Pd diffusion along the Σ11 (113)[1-10] symmetric tilt grain boundary in fcc Cu was studied in RPBE (remark: the same calculation in r2SCAN missed its lab check), where its segregation energy from its most stable site in bulk Cu (negative if bound) equals -0.09 eV.